{"compound": "amorphous HfO2 surface bearing 6.7 OH groups per nm²", "system": "(cyclopentadienyl)tris(dimethylamido)hafnium adsorbed on a full inhibitor layer of ethanol (bound by EtOH + OH* → C2H5O* + H2O; 5.9 per nm²), less one molecule per cell,, 1.19 nm² supercell", "method": "r2SCAN+rVV10", "remark": "not checked against measurements; one patch of a glass that a learned potential made", "non-dissociative adsorption energy (negative if bound) [eV]": -0.93}
{"compound": "a-Si3N4 with 4.3 NH2/nm² and 4.3 NH/nm²", "system": "butanal adsorbed, 1.16 nm² supercell", "method": "r2SCAN+rVV10", "remark": "not checked against measurements; one patch of a glass that a learned potential made; the slab has a lower form", "non-dissociative adsorption energy (negative if bound) [eV]": -0.71}
{"compound": "bare Si0.5Ge0.5(100), with buckled dimers (p(2×2))", "system": "SiCl4 adsorbed, 1.22 nm² cell", "method": "optB88-vdW//r2SCAN+rVV10", "remark": "not checked against measurements; one random arrangement of the alloy", "non-dissociative adsorption energy (negative if bound) [eV]": -0.56}
{"compound": "bare TiN(100) slab", "system": "SiH2I2 adsorbed on a full inhibitor layer of aniline (bound by aniline → C6H6N* + ½ H2; 4.5 per nm²), 1.78 nm² supercell", "method": "optB88-vdW//r2SCAN+rVV10", "remark": "not checked against measurements", "non-dissociative adsorption energy (negative if bound) [eV]": -0.46}
{"compound": "Pt(111) (clean surface)", "system": "MoO2Cl2 adsorbed on a full inhibitor layer of ethanol (bound by EtOH → C2H5O* + ½ H2; 4.2 per nm²), 1.67 nm² supercell", "method": "optB88-vdW//r2SCAN+rVV10", "remark": "not checked against measurements; the reference layer relaxed to a lower form", "non-dissociative adsorption energy (negative if bound) [eV]": -0.54}
{"compound": "Si(100)-(2×1) with H-Si-Si-H surface dimers (one H per dimer atom)", "system": "tricarbonyl(trimethylenemethane)ruthenium adsorbed on a full inhibitor layer of butylphosphonic acid (bound by BuPO3H2 + H* → PC4H10O3* + H2; 5.1 per nm²), 1.18 nm² supercell", "method": "r2SCAN+rVV10", "remark": "not checked against measurements", "non-dissociative adsorption energy (negative if bound) [eV]": -0.46}
{"compound": "amorphous SiO2 surface bearing 4.1 OH groups per nm²", "system": "bis(cyclopentadienyl)dihydridomolybdenum adsorbed, 1.45 nm² supercell", "method": "HSE06-D3(BJ)//r2SCAN+rVV10", "remark": "not checked against measurements; one patch of a glass that a learned potential made; the slab has a lower form", "non-dissociative adsorption energy (negative if bound) [eV]": -1.36}
{"compound": "amorphous Al2O3 with 7.2 OH per nm²", "system": "H2 adsorbed on a full inhibitor layer of acetic acid (bound by AcOH + OH* → C2H3O2* + H2O; 5.4 per nm²), 1.11 nm² cell", "method": "optB88-vdW//r2SCAN+rVV10", "remark": "r2SCAN+rVV10 missed its lab check on layers' densities and losses; one patch of a glass that a learned potential made; the reference surface relaxed to a lower form; the slab has a lower form", "non-dissociative adsorption energy (negative if bound) [eV]": -0.13}
{"compound": "bare Cu(111)", "system": "(cyclopentadienyl)tris(dimethylamido)hafnium adsorbed on a full inhibitor layer of HCOOH (bound by HCOOH → CHO2* + ½ H2; 6.7 per nm²), 1.48 nm² cell", "method": "rev-vdW-DF2//r2SCAN+rVV10", "remark": "not checked against measurements", "non-dissociative adsorption energy (negative if bound) [eV]": -0.84}
{"compound": "bare W(110)", "system": "(tert-butylimido)tris(dimethylamido)tantalum adsorbed on a full inhibitor layer of aniline (bound by aniline → C6H6N* + ½ H2; 2.0 per nm²), 1.48 nm² cell", "method": "optB88-vdW//r2SCAN+rVV10", "remark": "not checked against measurements", "non-dissociative adsorption energy (negative if bound) [eV]": -1.26}
{"compound": "bare Mo(110)", "system": "H2O adsorbed on a full inhibitor layer of aniline (bound by aniline → C6H6N* + ½ H2; 2.6 per nm²), 1.54 nm² cell", "method": "RPBE//r2SCAN+rVV10", "remark": "r2SCAN+rVV10 missed its lab check on layers' densities and losses", "non-dissociative adsorption energy (negative if bound) [eV]": -0.01}
{"compound": "clean C54-TiSi2(001) surface", "system": "tetrakis(dimethylamido)hafnium adsorbed on a full inhibitor layer of bis(dimethylamino)dimethylsilane (bound by SiMe2(NMe2)2 → SiC4H12N* + C2H6N*; 1.3 per nm²), 1.57 nm² supercell", "method": "r2SCAN+rVV10", "remark": "not checked against measurements; the slab has a lower form", "non-dissociative adsorption energy (negative if bound) [eV]": -0.69}
{"compound": "Ru(0001) (clean surface)", "system": "tricarbonyl(trimethylenemethane)ruthenium adsorbed on a full inhibitor layer of 3-hexyne (bound by hexyne → C6H9* + ½ H2; 3.2 per nm²), less one molecule per cell,, 1.57 nm² supercell", "method": "r2SCAN+rVV10", "remark": "not checked against measurements", "non-dissociative adsorption energy (negative if bound) [eV]": -0.55}
{"compound": "amorphous InGaZnO4 surface bearing 6.9 OH groups per nm²", "system": "tetrakis(dimethylamido)hafnium adsorbed on a full inhibitor layer of aniline (bound by aniline + OH* → C6H6N* + H2O; 4.3 per nm²), less one molecule per cell,, 1.16 nm² supercell", "method": "rev-vdW-DF2//r2SCAN+rVV10", "remark": "not checked against measurements; one patch of a glass that a learned potential made; the slab has a lower form", "non-dissociative adsorption energy (negative if bound) [eV]": -0.81}
{"compound": "a-WO3 with 4.1 OH/nm² (W native oxide model)", "system": "tricarbonyl(trimethylenemethane)ruthenium adsorbed on a full inhibitor layer of butylphosphonic acid (bound by BuPO3H2 + OH* → PC4H10O3* + H2O; 1.4 per nm²), 1.46 nm² supercell", "method": "rev-vdW-DF2//r2SCAN+rVV10", "remark": "not checked against measurements; one patch of a glass that a learned potential made", "non-dissociative adsorption energy (negative if bound) [eV]": -0.63}
{"compound": "amorphous TiO2 surface bearing 4.1 OH groups per nm²", "system": "tetrakis(dimethylamido)titanium adsorbed on a full inhibitor layer of butanethiol (bound by BuSH + OH* → C4H9S* + H2O; 2.7 per nm²), 1.46 nm² supercell", "method": "optB88-vdW//r2SCAN+rVV10", "remark": "not checked against measurements; one patch of a glass that a learned potential made", "non-dissociative adsorption energy (negative if bound) [eV]": -1.71}